DFT results

When trigonal SrMg2N2 (P-3m1) is calculated with r2SCAN, the Sr c-axis RMS displacement at 298 K is 0.084 Å, the u_rms of Sr perpendicular to c at 298 K is 0.077 Å, the Mg c-axis RMS displacement at 298 K is 0.071 Å, the u_rms of Mg perpendicular to c at 298 K is 0.076 Å, the N c-axis RMS displacement at 298 K is 0.077 Å and the u_rms of N perpendicular to c at 298 K is 0.073 Å.
When Ge2SbSe3 (P21/m) is calculated with r²SCAN+rVV10, the root mean square displacement (RMSD) of Se along the crystallographic a axis at 298 K is 0.146 Å, the rms displacement of Se along the b axis at 298 K is 0.107 Å and the Se c-axis RMS displacement at 298 K is 0.159 Å.
When BaWO4-II is calculated with r2SCAN, the root mean square displacement (RMSD) of Ba along the crystallographic a axis at 298 K is 0.091 Å, the rms displacement of Ba along the b axis at 298 K is 0.093 Å, the Ba c-axis RMS displacement at 298 K is 0.106 Å, the root mean square displacement (RMSD) of W along the crystallographic a axis at 298 K is 0.073 Å, the rms displacement of W along the b axis at 298 K is 0.070 Å and the W c-axis RMS displacement at 298 K is 0.073 Å.
When tetragonal KBa4Bi3O (I4/mcm) is calculated with r²SCAN+rVV10, the O c-axis RMS displacement at 298 K is 0.110 Å and the u_rms of O perpendicular to c at 298 K is 0.127 Å.
We ran r2SCAN on ScAlTeO6 (P-31c) and found that its O c-axis RMS displacement at 298 K is 0.070 Å and its u_rms of O perpendicular to c at 298 K is 0.066 Å.
We ran r2SCAN on orthorhombic BaTe2O6 (Cmcm) and found that its root mean square displacement (RMSD) of O along the crystallographic a axis at 298 K is 0.108 Å, its rms displacement of O along the b axis at 298 K is 0.097 Å and its O c-axis RMS displacement at 298 K is 0.101 Å.
We ran r2SCAN on olivine-type Mg2GeSe4 and found that its root mean square displacement (RMSD) of Mg along the crystallographic a axis at 298 K is 0.120 Å, its rms displacement of Mg along the b axis at 298 K is 0.122 Å, its Mg c-axis RMS displacement at 298 K is 0.115 Å, its root mean square displacement (RMSD) of Ge along the crystallographic a axis at 298 K is 0.098 Å, its rms displacement of Ge along the b axis at 298 K is 0.101 Å and its Ge c-axis RMS displacement at 298 K is 0.083 Å.
We ran r2SCAN on BaAsF5 (P-1) and found that its root mean square displacement (RMSD) of Ba along the crystallographic a axis at 298 K is 0.105 Å, its rms displacement of Ba along the b axis at 298 K is 0.118 Å, its Ba c-axis RMS displacement at 298 K is 0.119 Å, its root mean square displacement (RMSD) of As along the crystallographic a axis at 298 K is 0.109 Å, its rms displacement of As along the b axis at 298 K is 0.121 Å and its As c-axis RMS displacement at 298 K is 0.117 Å.
We ran r²SCAN+U on LiMnVO4 (Cmcm) and found that its root mean square displacement (RMSD) of V along the crystallographic a axis at 298 K is 0.068 Å, its rms displacement of V along the b axis at 298 K is 0.068 Å, its V c-axis RMS displacement at 298 K is 0.074 Å, its root mean square displacement (RMSD) of O along the crystallographic a axis at 298 K is 0.094 Å, its rms displacement of O along the b axis at 298 K is 0.089 Å and its O c-axis RMS displacement at 298 K is 0.089 Å.
We ran r2SCAN on monoclinic NaEr(SO4)2 (P21/m) and found that its root mean square displacement (RMSD) of Na along the crystallographic a axis at 298 K is 0.142 Å, its rms displacement of Na along the b axis at 298 K is 0.099 Å, its Na c-axis RMS displacement at 298 K is 0.179 Å, its root mean square displacement (RMSD) of Er along the crystallographic a axis at 298 K is 0.085 Å, its rms displacement of Er along the b axis at 298 K is 0.077 Å and its Er c-axis RMS displacement at 298 K is 0.090 Å.
When monoclinic IrSe2F (C2/m) is calculated with r2SCAN, the root mean square displacement (RMSD) of F along the crystallographic a axis at 298 K is 0.122 Å, the rms displacement of F along the b axis at 298 K is 0.099 Å and the F c-axis RMS displacement at 298 K is 0.107 Å.
When rhombohedral K3Sc3SnS8 (R-3m) is calculated with r2SCAN, the K c-axis RMS displacement at 298 K is 0.113 Å, the u_rms of K perpendicular to c at 298 K is 0.138 Å, the Sc c-axis RMS displacement at 298 K is 0.104 Å, the u_rms of Sc perpendicular to c at 298 K is 0.087 Å, the Sn c-axis RMS displacement at 298 K is 0.105 Å and the u_rms of Sn perpendicular to c at 298 K is 0.086 Å.